First-principles data

HSE06 run on LiBaLaWO6 (Pc) finished: calculated minimum vertical gap between the valence and conduction bands = 4.72 eV, calculated density = 7.11 g/cc, energy relative to competing phases = 23 meV/atom
r2SCAN+rVV10 run on LiMgMnIn12Ga2As16 (Fmm2) (remark: the magnetic order is undecided) finished: net magnetization = 0.12 μB/atom
r²SCAN run on monoclinic Y3BiS6(30-1) surface (#11) finished: specific surface energy = 0.54 J m-2
r2SCANh run on trigonal Ga11Al12Ge2As23 (#156) finished: volume = 22.8 Å³ per atom